Tricarbonyl(trimethylenemethane)ruthenium adsorbed on a full inhibitor layer of pinacolborane (bound by HBpin → BC6H12O2* + ½ H2; 2.5 per nm²) on bare Ru(0001) (1.57 nm² cell) was studied in rev-vdW-DF2//r2SCAN+rVV10 (remark: not checked against measurements), where its molecular adsorption energy (negative if bound) equals -0.36 eV.
Within transition-state theory on optB88-vdW//r2SCAN+rVV10, the reaction Co(iPr-amd)2 → C16H33CoN4* + H* (by C-H scission; Co(iPr-amd)2 = bis(N,N'-diisopropylacetamidinato)cobalt) on clean Cu(111) (1.48 nm² cell, gas at 10 Pa) (remark: r2SCAN+rVV10 missed its lab check on sticking probabilities; a lower, reacted state exists; the adsorbed molecule has a nearly broken bond) is found to have an Arrhenius activation energy of the reaction from the adsorbed state at 250 °C of 0.82 eV and a log10[k(250 °C)/s⁻¹] for the adsorbed precursor state reacting of 5.6.
Within r2SCAN+rVV10, the reaction [C11H19O2]* + Ru(tmm)(CO)3 → [C11H19O2]Ru(tmm)(CO)2* + CO (Ru(tmm)(CO)3 = tricarbonyl(trimethylenemethane)ruthenium) at a full inhibitor layer of 2,2,6,6-tetramethyl-3,5-heptanedione (enol) (bound by Hthd → C11H19O2* + ½ H2; 1.7 per nm²) on bare TiN(100) slab (1.78 nm² cell) (remark: not checked against measurements; from a constrained structure, not a true saddle) is found to have a transition-state energy relative to the separated reactants of 3.83 eV and an activation barrier from the adsorbed state of 4.34 eV.
Within transition-state theory on ωB97M-V//r2SCAN+rVV10, the reaction MoO2Cl2 → MoO2Cl* + Cl* at a full inhibitor layer of (dimethylamino)trimethylsilane (bound by SiMe3(NMe2) + H* → SiC3H9* + C2H7N; 3.1 per nm²) on OH-covered m-HfO2(-111) (terminal hydroxyls: 2.3 nm⁻², bridging hydroxyls: 2.3 nm⁻²) (1.31 nm² cell, gas at 10 Pa) (remark: not checked against measurements; from a constrained structure, not a true saddle; in the adsorbed product the ligand only bridges to the surface; the top may be a constrained point on the way into the layer; the top of the way in, as none of the reaction's own was located; with estimated vibrations) is found to have a log10 kr (reverse reaction, kr in s⁻¹) at 400 °C of 3.2.
The reaction C2H5O* → C2H4O + H* at a full inhibitor layer of ethanol (bound by EtOH → C2H5O* + H*; 5.1 per nm²) on bare (001) face of TiSi2 in the C54 structure (Strukturbericht notation) (1.57 nm² cell) was studied in rev-vdW-DF2//r2SCAN+rVV10 (remark: r2SCAN+rVV10 missed its lab check on layers' densities and losses; the slab has a lower form), where its reaction energy with products adsorbed equals 1.50 eV, its energy of reaction to the separated products equals 2.24 eV and its desorption energy of the gaseous by-product equals 0.75 eV.
Within transition-state theory on r2SCAN+rVV10, MoO2Br2 adsorbed on clean W(110) (1.13 nm² cell, gas at 10 Pa) (remark: a lower, reacted state exists) is found to have a lg θeq for molecular adsorption at 250 °C, with no reactions considered of 0.0.
Within HSE06-D3(BJ)//r2SCAN+rVV10, the reaction Ru(cymene)(chd·H)* + H2 → RuH(cymene)* + chd·H2 on amorphous SiO2 surface with 4.1 OH per nm², after Ru(cymene)(chd) adsorption via H transfer from O-H* to chd, giving O-Ru(cymene)(chd·H)* (1.45 nm² cell) (remark: not checked against measurements; a structure isn't fully relaxed; one patch of a glass that a learned potential made; the precursor's own reaction is doubtful; the slab has a lower form) is found to have a ΔE_rxn (separated reactants → adsorbed products) of 0.83 eV, a reaction energy from the separated reactants to the separated products of 0.82 eV and a desorption energy of the gaseous by-product of -0.01 eV.
The reaction Ru(tmm)(CO)3 → C7H5O3Ru* + H* (by C-H scission; Ru(tmm)(CO)3 = tricarbonyl(trimethylenemethane)ruthenium) on Co(0001), with a full layer of H in fcc hollows (0.84 nm² cell) was studied in rev-vdW-DF2//r2SCAN+rVV10 (remark: not checked against measurements), where its ΔE_rxn (separated reactants → adsorbed products) equals 1.81 eV.
Within rev-vdW-DF2//r2SCAN+rVV10, H2 adsorbed on amorphous MoO3 with 4.1 OH per nm² (a model of molybdenum's native oxide), carrying the product of Ru(PhEt)(Et-chd) → Ru(PhEt)* + Et-chd (1.46 nm² cell) (remark: not checked against measurements; a structure isn't fully relaxed; includes a rearrangement of the surface; its electronic state is in doubt; one patch of a glass that a learned potential made; the precursor's own reaction is doubtful) is found to have a molecular adsorption energy (negative if bound) of -0.10 eV.
Within transition-state theory on rev-vdW-DF2//r2SCAN+rVV10, the reaction Ru(dmpd)* + H2 → RuH* + Hdmpd on amorphous Si3N4 with 4.3 NH2 and 4.3 NH per nm², carrying the product of N-H* + Ru(dmpd)2 → N-Ru(dmpd)* + Hdmpd (1.16 nm² cell, gas at 10 Pa) (remark: not checked against measurements; a spin crossing wasn't calculated; its edge-sharing tetrahedra may be unusually reactive; one patch of a glass that a learned potential made; the precursor's own reaction is doubtful; the saddle covers only part of the step; the slab has a lower form) is found to have an Arrhenius activation energy of the reaction from the adsorbed state at 250 °C of 0.53 eV, a log10[k(250 °C)/s⁻¹] for the adsorbed precursor state reacting of 8.5, a log10 kr (reverse reaction, kr in s⁻¹) at 250 °C of 11.9 and a log10 of the forward rate per site in s⁻¹ at 250 °C, ignoring the reverse reaction of -1.9.
Within rev-vdW-DF2//r2SCAN+rVV10, MoCl5 adsorbed on a full inhibitor layer of 1-hexene (bound by BuCHCH2 → BuCHCH2*; 3.3 per nm²), less one molecule per cell, on bare Mo(110) (1.54 nm² cell) (remark: not checked against measurements; the inhibitors move aside, over an unknown barrier) is found to have a molecular adsorption energy (negative if bound) of -5.98 eV.
Within transition-state theory on rev-vdW-DF2//r2SCAN+rVV10, the reaction MoCl5 → MoCl4* + Cl* at a full inhibitor layer of butanethiol (bound by BuSH + OH* → C4H9S* + H2O; 3.1 per nm²), less one molecule per cell, on amorphous Ta2O5 surface with an OH density of 4.7 nm⁻² (1.27 nm² cell, gas at 10 Pa) (remark: not checked against measurements; from a constrained structure, not a true saddle; in the adsorbed product the ligand only bridges to the surface; no saddle was found; one patch of a glass that a learned potential made; other bonds change too; the inhibitors move aside, over an unknown barrier; the product can fall back, so it assumes a further step that takes 1 s; the slab has a lower form; with estimated vibrations) is found to have a base-10 logarithm of the per-site net rate in s⁻¹ at 250 °C, assuming no competing reactions of -3.4, a base-10 logarithm of the per-site net rate in s⁻¹ at 400 °C, assuming no competing reactions of -5.7 and a base-10 logarithm of the per-site net rate in s⁻¹ at 550 °C, assuming no competing reactions of -7.1.
Within ωB97M-V//r2SCAN+rVV10, the reaction Co(C5H5)* + H2 → CoH* + CpH on amorphous Al2O3 with 7.2 OH per nm², carrying the product of O-H* + CoCp2 → O-Co(C5H5)* + CpH (1.11 nm² cell) (remark: not checked against measurements; its electronic state is in doubt; one patch of a glass that a learned potential made; the precursor's own reaction is doubtful; the reference surface isn't in its lowest form; the reference surface relaxed to a lower form; the slab has a lower form; the surface rearranged as it relaxed) is found to have a ΔE_rxn (separated reactants → adsorbed products) of 1.06 eV, a reaction energy from the separated reactants to the separated products of 0.88 eV and a desorption energy of the gaseous by-product of -0.18 eV.
Within transition-state theory on r2SCAN+rVV10, bis(ethylcyclopentadienyl)ruthenium adsorbed on a full inhibitor layer of (dimethylamino)trimethylsilane (bound by SiMe3(NMe2) + H* → SiC3H9* + C2H7N; 2.3 per nm²), less one molecule per cell, on rutile SnO2(110) bearing 4.7 on-top (terminal) OH and 4.7 bridging OH per square nanometre (1.29 nm² cell, gas at 10 Pa) (remark: not checked against measurements; sensitive to the slab's thickness; with estimated vibrations) is found to have a lg θeq for molecular adsorption at 250 °C, with no reactions considered of -5.7.
Within HSE06-D3(BJ)//r2SCAN+rVV10, the reaction Mo(MeCp)(CO)2(NO) → Mo(MeCp)(CO)(NO)* + CO (Mo(MeCp)(CO)2(NO) = dicarbonyl(methylcyclopentadienyl)(nitrosyl)molybdenum) on amorphous WO3 with 4.1 OH per nm² (a model of tungsten's native oxide) (1.46 nm² cell) (remark: not checked against measurements; its electronic state is in doubt; one patch of a glass that a learned potential made) is found to have a ΔE_rxn (separated reactants → adsorbed products) of 0.34 eV, a reaction energy from the separated reactants to the separated products of 0.55 eV and a desorption energy of the gaseous by-product of 0.21 eV.
The reaction [C4H9S]* + Ru(tmm)(CO)3 → [C4H9S]Ru(tmm)(CO)2* + CO (Ru(tmm)(CO)3 = tricarbonyl(trimethylenemethane)ruthenium) at a full inhibitor layer of butanethiol (bound by BuSH → C4H9S* + H*; 2.5 per nm²) on bare TiC(100) slab (1.21 nm² cell) was studied in r2SCAN+rVV10 (remark: not checked against measurements; a spectator ligand has slipped on or left its metal; from a constrained structure, not a true saddle), where its transition-state energy relative to the separated reactants equals 1.17 eV and its activation barrier from the adsorbed state equals 1.80 eV.